| Formula | Symmetry | Functional | Result |
|---|---|---|---|
| V3AlH3 | Pm-3n | r2SCAN | distance between the nearest vanadium and hydrogen atoms 1.76 angstrom; distance between the nearest vanadium and aluminum atoms 2.79 angstrom |
| C6H5BF2O2 | P21/c | r²SCAN + SOC | spin-orbit-induced spin splitting in the valence band 0.00 meV; coefficient α of the SOC-induced valence-band spin splitting 0.00 eV Å; energy separation of the spin-split conduction bands 0.00 meV; spin-splitting coefficient α for conduction electrons 0.00 eV Å |
| Lu2OsAg | Fm-3m | r2SCAN | formation energy per atom -0.35 eV per atom |
| Ti2Rh3Ir3 | Pm | r2SCAN | interband contribution to ε_2 at 3 eV 36; interband contribution to ε_2 at 5 eV 8.3 |